Simulation summary

interstitial-type O defect near the boundary of non-crystalline Al₂O₃ on non-crystalline In₃GaZn₂O₈, 2.9 Å into the amorphous Al2O3 from interface 2, bonded to 2 Al + 1 In at charge +2, bonded to 2 Al + 1 Zn at charge -2; DFT (r2SCAN) (remark: one site in one model; includes a wider rearrangement of the stack; the defect moves or rebonds away from this site; not converged with the cell's size; its depth differs with its charge; the same calculation in HSE06 missed its lab check); effective correlation energy U (charge -1): -0.75 eV
bare hexagonal La2O3(0001), ordered monolayer of the amine C10H6F17N (R-NH2 → RNH2*, R = 1H,1H,2H,2H-perfluorodecyl), 3.74 molecules per nm², 2 per cell; r²SCAN+rVV10 on rev-vdW-DF2 geometries (remark: this kind of calculation missed its lab check; such changes were mostly too negative); change in work function on coating (the step in the vacuum level, with no band bending): -0.33 eV
elementary step AlF₂I* + * → AlF₂* + I* on NiAl(100) with Al termination; optB88-vdW//rev-vdW-DF2 (remark: this method puts whole depositions too far uphill); reaction energy (each species adsorbed separately): -0.07 eV
hydroxyl-terminated α-Al₂O₃(0001) (15.3 μ-OH/nm²), band of the symmetric C-H stretch of CH2 bonded to two C (one mode per cell) at the reacting site after the step O-H* + Si(nPr)Cl3 → O-Si(nPr)Cl2* + HCl, 1.4 nm² cell; rev-vdW-DF2 (remark: not checked against measurements; the product may have lower forms); infrared intensity (per cell, field normal to the surface): 1.3 km/mol
monoclinic ZrO₂, v_O-Mg_Zr associate, charge -1, spin 1/2, on the O site with 3 Zr at a mean 2.09 Å, about C1 symmetry, nucleus: Mg with 6 O at 2.04 to 2.36 Å, part of the defect, 4.22 Å from the atom with the most spin; DD-PBE0 on HSE06 geometries (remark: the isotropic part lacks core polarization); isotropic ²⁵Mg hyperfine coupling a: -2.59 MHz; axial ²⁵Mg hyperfine coupling b (A∥ = a + 2b): -0.36 MHz
Ge, Sb_Ge-P_Ge associate, net spin 0 μB at charge +2 and 1 μB at charge +1; HSE06 + one-dimensional multiphonon theory (remark: one charge is never the lowest (negative U); the pair isn't bound at some charges; such values missed their lab check badly, and real capture can be far faster); direct multiphonon capture cross-section at 300 K (hole capture at charge +1): 3.3e-18 cm²; direct multiphonon capture cross-section at 150 K (hole capture at charge +1): 1.2e-18 cm²; direct multiphonon capture cross-section at 450 K (hole capture at charge +1): 4.4e-18 cm²; direct multiphonon capture coefficient at 300 K (hole capture at charge +1): 6.1e-11 cm³/s; activation energy of the capture cross-section near 300 K (hole capture at charge +1): 0.03 eV
ZnSe (zinc selenide), point defect Se_Zn, charge 0, atom: Zn with 4 Se at 2.37 to 2.49 Å, 4.7 Å from the defect; r²SCAN ΔSCF (remark: such values missed their lab check, which had only other elements); core-level Zn 2p binding-energy shift (relative to the perfect crystal): -0.26 eV; initial-state part of the Zn 2p shift (relative to the perfect crystal): -0.25 eV; final-state (screening) part of the Zn 2p shift (relative to the perfect crystal): -0.01 eV
inward F transport at the ε-TaN(10-11) surface terminated by N, 1.2 F atoms/nm², from its most stable site on the surface to that up to 2.15 Å deep; RPBE + harmonic transition-state theory on rescaled rev-vdW-DF2 geometries and vibrations (remark: not checked against measurements; rough, as the saddle is mainly a motion of other atoms; the saddle leads to a state with a displaced host atom); log10 of the rate constant in s⁻¹ (200 °C): -42.5; log10 of the rate constant in s⁻¹ (300 °C): -33.0; log10 of the rate constant in s⁻¹ (400 °C): -26.3